Simulation summary

Task: estimate the BLYP result for a neutral oxygen interstitial in Ti6VMoC4 (R3m) (24-atom cell).
Answer: density of states N(E) averaged over approximately EF ± 0.4 eV 0.711 states/eV per atom

Q: What does LAK give for Pd3PtSn8 (Pm-3m) (remark: doubtful)?
A: The density of states N(E) averaged over approximately EF ± 0.4 eV is 0.383 states/eV per atom.

Q: What does r²SCAN give for neutral nickel on the germanium site (site 2 of 3) in Ca2Ni3GaGe4 (P-4m2) (30-atom cell)?
A: The density of states N(E) averaged over approximately EF ± 0.4 eV is 0.474 states/eV per atom.

Task: estimate the LDA result for YB2C (Pbam).
Answer: density of states N(E) averaged over approximately EF ± 0.4 eV 0.210 states/eV per atom

Q: What does WC give for Ti2Te3 (R-3)?
A: The density of states N(E) averaged over approximately EF ± 0.4 eV is 0.810 states/eV per atom.

Task: estimate the PBEsol result for aluminum on the tin site (site 1 of 2) in CaRu4Sn6 (I-42m) (1 in 18).
Answer: density of states N(E) averaged over approximately EF ± 0.4 eV 0.764 states/eV per atom

Q: What does BEEF-vdW give for GaMg3 (Pm-3m)?
A: The density of states N(E) averaged over approximately EF ± 0.4 eV is 0.435 states/eV per atom.

Q: What does vdW-DF2 give for nitrogen on the sulfur site (next to 3 Ti) in TiPtS4 (P-3m1) (1 in 16)?
A: The density of states N(E) averaged over approximately EF ± 0.4 eV is 0.166 states/eV per atom.

Task: estimate the r2SCAN+rVV10 result for CoIrGeSi3 (Cm).
Answer: density of states N(E) averaged over approximately EF ± 0.4 eV 0.321 states/eV per atom

Q: What does BEEF-vdW give for HfPd4Al3 (R-3m)?
A: The density of states N(E) averaged over approximately EF ± 0.4 eV is 0.466 states/eV per atom.

Q: What does r²SCAN give for manganese on the rhodium site in Fe7Rh (Im-3m) (1 in 4)?
A: The density of states N(E) averaged over approximately EF ± 0.4 eV is 0.680 states/eV per atom, the electron spin polarization in an energy window around EF is -59.11 %, the net spin magnetization integrated over the cell is 82.33 μ_B and the maximum local spin moment is 3.329 μ_B.

Task: estimate the PBEsol result for Hf2CN (I4_1/amd).
Answer: density of states N(E) averaged over approximately EF ± 0.4 eV 0.218 states/eV per atom